Computed values

1. 2H-MoSe2:Fe (P63/mmc, [Fe] = 6.7×10²⁰ cm⁻³, 4.17% of Mo sites), bulk layered crystal, periodic array of neutral dopants, at the undoped r2SCAN+rVV10 lattice, site symmetry mm2, no spin-orbit coupling: r²SCAN on r²SCAN+rVV10 geometries (remark: not checked against measurements; another form is close in energy, and other methods may prefer it) theoretical mean position of the second-lowest majority-spin-channel impurity band within the gap with respect to the valence-band top 0.63 eV, theoretical second-lowest majority-spin gap impurity band minimum relative to the VBM 0.39 eV, theoretical top of the second-lowest majority-spin impurity band in the band gap, measured from the valence-band maximum 0.85 eV, band filling of the second-lowest majority-channel impurity band inside the gap 0.0 %, fraction of the second-lowest majority-spin impurity band in the gap localized on Fe 29 %, contribution of the neighbors of Fe to the second-lowest majority-spin impurity band in the gap 34 %
2. carbon-doped InAlP2 (P-4m2) with [C_Al] = 1.4×10²¹ cm⁻³ (12.5% of that sublattice), ordered alloy, periodic array of neutral dopants, at the undoped r2SCAN lattice, site symmetry m, no spin-orbit coupling: TASK on r²SCAN geometries (remark: not checked against measurements; another form is close in energy, and other methods may prefer it; the valence band edge is ill-defined) theoretical mean position of the second-lowest majority-spin-channel impurity band within the gap with respect to the valence-band top 2.23 eV, theoretical second-lowest majority-spin gap impurity band minimum relative to the VBM 1.93 eV, theoretical top of the second-lowest majority-spin impurity band in the band gap, measured from the valence-band maximum 2.43 eV, band filling of the second-lowest majority-channel impurity band inside the gap 0.0 %, fraction of the second-lowest majority-spin impurity band in the gap localized on C 15 %, contribution of the neighbors of C to the second-lowest majority-spin impurity band in the gap 34 %
3. MgZnO2 in space group Pmc2₁ doped to 1.3×10²¹ cm⁻³ with Mo on the Zn sublattice (6.25% of sites), ordered alloy, periodic array of neutral dopants, at the undoped r2SCAN lattice, site symmetry 1, no spin-orbit coupling: TASK on r²SCAN geometries (remark: not checked against measurements; another form is close in energy, and other methods may prefer it) theoretical mean position of the second-lowest majority-spin-channel impurity band within the gap with respect to the valence-band top 2.31 eV, theoretical second-lowest majority-spin gap impurity band minimum relative to the VBM 2.30 eV, theoretical top of the second-lowest majority-spin impurity band in the band gap, measured from the valence-band maximum 2.32 eV, band filling of the second-lowest majority-channel impurity band inside the gap 100 %, fraction of the second-lowest majority-spin impurity band in the gap localized on Mo 77 %, contribution of the neighbors of Mo to the second-lowest majority-spin impurity band in the gap 16 %